Simulation summary

We ran HSE06 on a Ca atom occupying a Mg lattice site (Ca_{Mg}) in orthorhombic ordered Mg0.5Zn0.5O (space group Pmc21, #26) (chemically ordered alloy) and found that its only stable charge state q is 0.00 e. When a La atom occupying an In lattice site (La_{In}) in cubic ordered In0.25Al0.75As (space group P-43m, #215) (chemically ordered alloy) is calculated with HSE06, the only stable charge state q is 0.00 e.